DFT results

La₂TiPt₃Si₄ (space group P4̄m2)
functional: DFT-r2SCAN
magnitude of e²qQ/h at the Ti site: 1.42 MHz
maximum titanium nuclear quadrupole resonance (NQR) frequency: 0.304 MHz

Bi2MgSnO6 (space group P21/c)
functional: DFT-r2SCAN
magnitude of e²qQ/h at the Mg site: 1.93 MHz
maximum magnesium nuclear quadrupole resonance (NQR) frequency: 0.519 MHz
Vzz(Sn): 1.72 ×10²¹ V/m²
η of the EFG at Sn: 0.88